Calculated properties

formula  space group  case  method  result
LaYNi<sub>2</sub>Ge<sub>4</sub>  C2  -  DFT-r2SCAN  density of states N(E) averaged over approximately E<sub>F</sub> ± 0.4 eV 0.395 states/eV per atom
Hf<sub>3</sub>Rh<sub>2</sub>Co  P4/mmm  Ir<sub>Rh</sub>, 25% Ir doping  rev-vdW-DF2  density of states N(E) averaged over approximately E<sub>F</sub> ± 0.4 eV 0.912 states/eV per atom; total spin moment per cell 0.000 μB; maximum local spin moment 0.000 μB
CrPt4  C2/m  Au substituting for Pt (site 1 of 2), 1 in 24  DFT-PBEsol  density of states N(E) averaged over approximately E<sub>F</sub> ± 0.4 eV 1.173 states/eV per atom; spin polarization near the Fermi level 0.79 %; total spin moment per cell 0.289 μB; maximum local spin moment 2.332 μB
FeNiAl<sub>2</sub>  P4/mmm  -  vdW-DF3-opt1  density of states N(E) averaged over approximately E<sub>F</sub> ± 0.4 eV 0.630 states/eV per atom
Hf4NbCN4  R3m  -  DFT (LDA)  density of states N(E) averaged over approximately E<sub>F</sub> ± 0.4 eV 0.320 states/eV per atom
SnIn<sub>2</sub>GeP<sub>4</sub>  Fmm2  V<sub>P</sub> (q = 0) (site 1 of 2), 32 atoms per supercell  SOGGA  density of states N(E) averaged over approximately E<sub>F</sub> ± 0.4 eV 0.178 states/eV per atom
A15 V<sub>3</sub>Co  -  Sb<sub>Co</sub>, 1/8 substitution  DFT-PBEsol  density of states N(E) averaged over approximately E<sub>F</sub> ± 0.4 eV 1.120 states/eV per atom
FeAl<sub>5</sub>  I4/mcm  Hg<sub>Al</sub> (2-fold site), 1/40 substitution  r2SCAN+SOC  density of states N(E) averaged over approximately E<sub>F</sub> ± 0.4 eV 0.558 states/eV per atom